Computed values

Mo Σ7 (321)[-111] symmetric tilt GB (bcc) containing O, Mo-site substitution at the site of greatest compression, GB area per solute 0.93 nm² / r2SCAN meta-GGA (remark: this method missed its lab check; the solute relaxes over 1 Å off that site) / segregation energy from interstitial solution in bulk molybdenum (negative when the solute is bound): -1.06 eV
hydroxylated bixbyite In2O3(111), with 3.4 bridging OH per nm², adsorbed product of the step O-H* + Hf(NEtMe)4 → O-Hf(NEtMe)3* + HNEtMe, coverage 0.56 per nm² / r2SCAN on r2SCAN+rVV10 geometries (remark: the product may have lower forms) / ΔE_vac relative to the adsorbate-free surface: 0.35 eV
the aqueous cleavage of the Si-N bond of Si(OH)2-NH in the ring Si(OH)2NH(SiH2NH) (a cluster model of silicon nitride) by HF, 3 further explicit waters, etchant at 1 mol/L, direct path with no adduct / ωB97M-V/SMD//B3LYP-D4 (remark: this method missed its lab check; the change with temperature is unreliable; ωB97M-V's Si-N barriers are far below those from measured etch rates) / free energy of activation ΔG_act (80 °C, max. rise from reactants or any prior minimum, even off-path): 52.8 kJ/mol / log10(k_Eyring/s⁻¹) per bond at 80 °C with 1 mol/L etchant: 5.1
cubic ScAl₃ (Pm-3m, No. 221), randomly located scandium vacancy defects (V_Sc), 2.9 defects per 100 lattice sites, i.e. 12% of the Sc sublattice / DFT (PBEsol) / Fermi-level DOS per atom: 0.33 states/(eV atom)